Calculated properties

At the GGA-PBEsol level, rhombohedral KCsS in R-3m (fixed CsRbS cell) shows a lowest optical phonon frequency at Γ (imaginary shown as negative) of 44.92 1/cm.
At the HSE12s level, Al2Rh in Pmmm shows a calculated bandgap energy of 0.0 eV.
At the PET-MAD-S 1.6 (machine-learned potential) level, rhombohedral LaTeF in R-3m shows a mean atomic volume of 29 Å³ per atom.
At the GW (G0W0 from HSE06) level, orthorhombic AlCuSeTe in I212121 shows a calculated bandgap energy of 2.0 eV.
According to GGA-PBEsol, tetragonal SnCu2MgTe4 in I-4 has an arithmetic mean of the Voigt and Reuss shear moduli of 17.81 GPa, a VRH-averaged elastic modulus E of 47.63 GPa, an elastic stiffness coefficient c11 of 63.87 GPa, an elastic stiffness coefficient c12 of 41.51 GPa, an elastic stiffness coefficient c13 of 40.92 GPa and an elastic stiffness coefficient c33 of 63.28 GPa.
At the PET-OMat-S+D3(BJ) (machine-learned potential) level, hexagonal NbLiO2 in P63/mmc shows a mean phonon thermal conductivity κph at a temperature of 300 K of 21.46 W/(m·K), a κL perpendicular to c at 300 K of 29.39 W/(m·K), a κL along the c axis at 300 K of 5.586 W/(m·K) and an isotopically pure lattice thermal conductivity κ_pure at 300 K, averaged over x, y and z of 21.81 W/(m·K).
According to r2SCAN-L, tetragonal HgNiYGe2 in I-4m2 (under biaxial strain of +0.75% in the (001) plane) has a calculated bandgap energy of 0.0 eV.
According to r2SCANh, trigonal Al3N2P in P31m (fixed Ga3N2P cell) has a calculated direct gap Eg,dir of 2.329 eV.
At the MACE-MPA-0 (machine-learned potential) level, tetragonal Pd2CaPGe in I4mm shows a compression modulus of 88 GPa.
According to HSE, rhombohedral Pt4Ge4TeS3 in R3 (remark: doubtful: it includes the strain energy of another functional's geometry) has an energy of mixing ΔE_mix (reference states: PtGeTe and PtGeS, both in space group P213) of 53.66 meV atom⁻¹.
According to GGA-PBEsol, Y2SbTe in R-3m has an elastic stiffness coefficient c13 of 51.45 GPa, an elastic stiffness coefficient c33 of 92.08 GPa, an elastic stiffness coefficient c44 of 57.10 GPa, a direction-averaged Drude plasma frequency of 4.587 eV, an unscreened plasma energy in the basal plane of 4.650 eV and a Drude plasma frequency for light polarized along c of 4.457 eV.
According to r²SCAN, trigonal GaZn2Sc3 in P-3m1 (under biaxial strain of +0.8% in the (0001) plane) (remark: without LO-TO splitting) has a highest phonon wavenumber at q = 0 (without LO–TO splitting) of 237 1/cm.
According to PBEsol+DMFT, NbAg2Au in I4/mmm has a largest long-lived d-shell local moment in the paramagnetic state of 0.314 μ_B, a largest instantaneous d-shell magnetic moment of 1.888 μ_B and a ratio of the quasiparticle effective mass to the band mass of 1.216.
At the r²SCAN level, tetragonal ZnAu2MgBa in I-4m2 shows an a of 4.372 Å, a unit cell dimension c of 12.51 Å, a ρ of 8.624 g/cm³ and a mean nearest-neighbor separation of 2.856 Å.
At the r²SCAN level, SiO2 in Ibam shows a lowest optical phonon frequency at Γ (imaginary shown as negative) of -45.15 1/cm, a one-third of the trace of the high-frequency dielectric tensor of 2.344 and a static refractive index n(0) averaged over directions of 1.531. Experiment gives SiO2 (amorphous) a refractive index of 1.458 (visible). Experiment gives SiO2 (phase not stated) an electronic permittivity of 2.3 (square of refractive index).
At the WC level, tetragonal Al4PtPd in P4/mmm (remark: doubtful) shows a density of states within about 0.4 eV of the Fermi energy of 0.341 states/eV per atom.